With DFT (r2SCAN), we obtain for Cu6InAl (Pmm2) a lightness (L*) of 86, a CIE 1976 a* coordinate of 5, a b* value of 35 and a C*ab of 35.

Calculations on ZrNiRhZn (I-4m2, No. 119) with DFT (r2SCAN) yield a lightness (L*) of 76, a CIE 1976 a* coordinate of 3, a b* value of -3 and a C*ab of 4.

With DFT (r2SCAN), we obtain for Zr8ZnC4 (I4/m, No. 87) a lightness (L*) of 70, a CIE 1976 a* coordinate of 2, a b* value of 1 and a C*ab of 3.

Calculations on Na2HfSnSe4 (P2/m, No. 10) with r2SCAN+rVV10 yield a lightness (L*) of 67, a CIE 1976 a* coordinate of -2, a b* value of 15 and a C*ab of 15.

With DFT (r2SCAN), we obtain for MgAg6In (P4/mmm, No. 123) a lightness (L*) of 88, a CIE 1976 a* coordinate of -1, a b* value of 8 and a C*ab of 9.

Calculations on Mg2Al3 (R-3m) with DFT (r2SCAN) yield a lightness (L*) of 95, a CIE 1976 a* coordinate of 0.00, a b* value of -2 and a C*ab of 2.

With DFT (r2SCAN), we obtain for half-Heusler HfIrAs a lightness (L*) of 71, a CIE 1976 a* coordinate of 0.00, a b* value of -3 and a C*ab of 3.

With DFT (r2SCAN), we obtain for SrCa2PdN (P4/mmm, No. 123) a lightness (L*) of 67, a CIE 1976 a* coordinate of 0.00, a b* value of -2 and a C*ab of 2.